DFT results

compound, symmetry, method, result
YbMoO4Cl, P-1, r2SCAN meta-GGA, single-crystal elastic constant C45 6.2 GPa; single-crystal elastic constant C46 2.4 GPa; single-crystal elastic constant C56 -7.9 GPa
SnTe5, P2/m, r2SCAN+rVV10, single-crystal elastic constant C46 -12.5 GPa
Hf3Ga2Sb, Pbcm, r2SCAN meta-GGA, single-crystal elastic constant C11 237 GPa; single-crystal elastic constant C12 96.1 GPa; single-crystal elastic constant C13 65.2 GPa; single-crystal elastic constant C22 218 GPa; single-crystal elastic constant C23 68.7 GPa; single-crystal elastic constant C33 244 GPa
jadarite NaLiHSiB3O8, -, r2SCAN meta-GGA, single-crystal elastic constant C46 12.5 GPa
Sc3Ag2Ga, P4/mmm, r2SCAN meta-GGA, single-crystal elastic constant C11 115 GPa; single-crystal elastic constant C12 72.2 GPa; single-crystal elastic constant C13 75.1 GPa; single-crystal elastic constant C33 119 GPa; single-crystal elastic constant C44 58.1 GPa; single-crystal elastic constant C66 54.3 GPa
NaUVO6, P21/c, r2SCAN meta-GGA, single-crystal elastic constant C46 -5.4 GPa
BaCaAl4O8, P-31m, r2SCAN meta-GGA, single-crystal elastic constant C11 229 GPa; single-crystal elastic constant C12 101 GPa; single-crystal elastic constant C13 54.7 GPa; single-crystal elastic constant C33 168 GPa; single-crystal elastic constant C44 53.6 GPa; single-crystal elastic constant C15 4.6 GPa
Zn2MnTaO6, P1, r2SCAN+U, single-crystal elastic constant C44 67.5 GPa; single-crystal elastic constant C55 82.0 GPa; single-crystal elastic constant C66 90.6 GPa; single-crystal elastic constant C14 16.1 GPa; single-crystal elastic constant C15 -11.8 GPa; single-crystal elastic constant C16 20.1 GPa